We ran r²SCAN+rVV10 on Pt6GeSi2 (space group P31m) and found that its volume per atom is 15.0 Å³ per atom.
We ran DFT (PBEsol) on ordered AlSb0.75P0.25 (space group P-43m) and found that its calculated electronic band gap is 0.79 eV.